Task: estimate the r2SCAN on HSE06 geometries result for a Cl-for-O substitution paired with a Mg-for-Zr substitution in monoclinic ZrO2 (P21/c, no. 14) (charge -2, spin 1/2, on the O site with 3 Zr at a mean 2.09 Å, about C1 symmetry, nucleus: Zr with 7 O at 2.07 to 2.27 Å, 3.18 Å from the atom with the most spin) (remark: hardly checked against measurements for such a metal; much of the isotropic part may be the PAW potential's error; the isotropic part is numerically unsure by about 3 MHz; the orbital term is left out, and may be large; the isotropic part lacks core polarization; in a test radical the isotropic part was over 25% off the all-electron value).
Answer: isotropic hyperfine parameter a for zirconium-91 28.4 MHz

Q: What does DFT-HSE06 give for an Al-for-Zr substitution paired with an Y-for-Zr substitution in ordered Hf0.5Zr0.5O2 (Pc, no. 7) (polar orthorhombic phase, Hf and Zr in alternate (001) planes, charge -1, spin 1/2, about C1 symmetry, nucleus: Zr with 7 O at 2.06 to 2.25 Å, 3.6 Å from the atom with the most spin) (remark: this charge is never the stable one; the isotropic part is numerically unsure by about 3 MHz; the isotropic part lacks core polarization)?
A: The isotropic hyperfine parameter a for zirconium-91 is 4.60 MHz.